## Li2GaInO4 [No. 20]
PBE results
formation energy: -1.8 eV atom⁻¹

## ScBS3 [No. 119]
PBEsol results
formation energy: -1.0 eV atom⁻¹

## Pd2SeO [Fmmm]
LDA results
formation energy: -0.3 eV atom⁻¹

## MoSeTe [No. 6], isolated sheet, 1 layer
rSCAN results
remark: doubtful: it includes the strain energy of another functional's geometry
formation energy: -0.5 eV atom⁻¹

## PtCuAl4 [No. 166]
r2SCAN results
formation energy: -0.6 eV atom⁻¹

## Hf6ZrTiC2N6 [No. 6]
r2SCAN results
remark: doubtful: it includes the strain energy of another functional's geometry
formation energy: -1.7 eV atom⁻¹

## Fe2CoNi [No. 8]
LDA results
remark: doubtful: it includes the strain energy of another functional's geometry
formation energy: 0.1 eV atom⁻¹

## CoSe [P4/nmm], sheet, 1 layer
PBE+D3(BJ) results
formation energy: -0.1 eV atom⁻¹

## Sb4S3Se3 [No. 6]
PET-MAD-S 1.6+D3(BJ) (machine-learned potential) results
formation energy: -0.3 eV atom⁻¹

## W2MoGe2Si4 [Fmm2]
r2SCAN+rVV10 results
remark: doubtful: it includes the strain energy of another functional's geometry
formation energy: -0.2 eV atom⁻¹

## SnGeSe4 [No. 12]
LDA results
remark: doubtful: it includes the strain energy of another functional's geometry
formation energy: -0.2 eV atom⁻¹

## Al4P2AsSb [No. 160]
LDA results
remark: doubtful: it includes the strain energy of another functional's geometry
formation energy: -0.4 eV atom⁻¹

## yttria (Y2O3) [No. 60]
PBEsol results
formation energy: -3.6 eV atom⁻¹
experimental value: Y2O3 (cubic, Ia-3): formation enthalpy = -3.95 eV/atom (298 K)

## HfSnS4 [No. 4]
PBEsol results
formation energy: -0.9 eV atom⁻¹

## PtCu5 [No. 12]
AM05 results
remark: doubtful: it includes the strain energy of another functional's geometry
formation energy: -0.1 eV atom⁻¹

## MgCd4Zn3O8 [No. 6]
SevenNet-l3i5 (machine-learned potential) results
formation energy: -1.4 eV atom⁻¹

## pyrochlore bismuth stannate
PBE results
formation energy: -1.4 eV atom⁻¹

## WMoSe3Te [No. 26], isolated sheet, 1 layer
optB88-vdW results
formation energy: -0.4 eV atom⁻¹

## BaSrHf2O6 [No. 65]
RPBE results
remark: doubtful: it includes the strain energy of another functional's geometry
formation energy: -3.1 eV atom⁻¹

## WSnSe4 [No. 187]
PBEsol results
remark: doubtful: it includes the strain energy of another functional's geometry
formation energy: -0.2 eV atom⁻¹

## InGaAsP [No. 26]
PET-OMat-S (machine-learned potential) results
formation energy: -0.3 eV atom⁻¹

## TlGaSeTe [No. 69]
PBEsol results
formation energy: -0.4 eV atom⁻¹

## Bi3SbO2S4, sheet
PBEsol results
formation energy: -0.6 eV atom⁻¹

## CoPt2NiSi2 [R3m]
MACE-MPA-0 (machine-learned potential) results
formation energy: -0.5 eV atom⁻¹